Calculated properties

CaCu4In8 in C2/m, neutral Cu-on-In antisite (10-fold site), 26-atom cell by HSE06 => electronic density of states near the Fermi level (within about 0.4 eV) 0.278 states/eV per atom
Ba2Au4ZnGe3 in P-4m2, neutral Zn-on-Au antisite (site 2 of 3), 30-atom cell by PBEsol => electronic density of states near the Fermi level (within about 0.4 eV) 0.428 states/eV per atom
CaMgCu in Pbcm, neutral Mg-on-Ca antisite, 24-atom cell by r2SCAN => electronic density of states near the Fermi level (within about 0.4 eV) 0.465 states/eV per atom
Ti4Pt3 in R-3 by r2SCAN => electronic density of states near the Fermi level (within about 0.4 eV) 0.951 states/eV per atom
Au3Cu in Pm-3m by N12 => electronic density of states near the Fermi level (within about 0.4 eV) 0.284 states/eV per atom
D022 vanadium trialuminide, aluminum-site platinum (Pt_Al) (site 1 of 2), 1 in 27 by rSCAN => electronic density of states near the Fermi level (within about 0.4 eV) 0.431 states/eV per atom
La3Y2ScTe6 in C2/m, monoclinic, neutral antisite scandium on the lanthanum sublattice (Sc_La) (site 1 of 2), 36-atom cell by HSE06 => electronic density of states near the Fermi level (within about 0.4 eV) 0.570 states/eV per atom
HfTi5N4 in P-1, triclinic, nitrogen-site sulfur (S_N) (next to 1 Hf and 5 Ti), 1 in 12 by r2SCAN => electronic density of states near the Fermi level (within about 0.4 eV) 0.572 states/eV per atom